First-principles data

Compound  System  Theory  Remark  Log10 of the equilibrium fractional coverage by the intact molecule, ignoring reactions (250 °C)
amorphous HfO$_{2}$ surface with an OH density of 6.7 nm⁻²  tetrakis(dimethylamido)hafnium adsorbed on a full inhibitor layer of pinacolborane (bound by HBpin + H* → BC6H12O2* + H2; 3.3 per nm²), 1.19 nm² cell, gas at 10 Pa  transition-state theory on rev-vdW-DF2//r²SCAN+rVV10  not checked against measurements; one patch of a glass that a learned potential made; with estimated vibrations  -10.3
a-SiO$_{2}$ at 4.1 OH nm⁻² with surface-bound O-Co(CO)$_{2}$* from the CpCo(CO)2 + O-H* ligand-exchange step with cyclopentadiene elimination  H2 adsorbed, 1.45 nm² cell, gas at 10 Pa  transition-state theory on r²SCAN+rVV10  not checked against measurements; one patch of a glass that a learned potential made; the precursor's own reaction is doubtful; the slab has a lower form  -7.1